Computed values

According to r2SCAN, a Zn atom (neighbours O at 1.87, 1.94, 2.01 and 2.14 Å; nearest metal Ga at 2.90 Å) in underdense amorphous InGaZnO<sub>4</sub> of density 5.53 g/cm³ (defect-free quenched configuration #6) (remark: not checked against measurements; a learned potential made the glass) has an initial-state Zn 1s core-level binding energy shift relative to the Zn average in the defect-free film of 0.39 eV.